Simulation summary

formula & symmetry & system & theory & remark & result \\
\hline
GaAl2BP4 & Pm & - & MACE-MPA-0+D3(BJ) (machine-learned potential) & - & formation energy from the elements -0.31 eV/atom \\
Ta2VNbO10 & Amm2 & at 5 GPa & MS2 & doubtful & harmonic mean of the directional hole effective masses 1.873 m₀ \\
zinc mercury sulfide ZnHgS2 & P-4m2 & uniaxial strain ∥ [100]: +1.5%, transverse dimensions constant & GGA-PBEsol & - & energy relative to the unstrained structure 1.377 meV/atom; uniaxial stress σ (positive in tension) 1.566 GPa \\
gallium aluminum phosphide GaAlP2 & P3m1 & uniaxial [11-20] strain of -3% & PBE+D3(BJ) & - & lowest optical-branch frequency at the BZ center (negative for an imaginary mode) 85.56 cm-1; direction-averaged optical dielectric constant 9.189; long-wavelength refractive index n_∞ averaged over polarisation directions 3.031 \\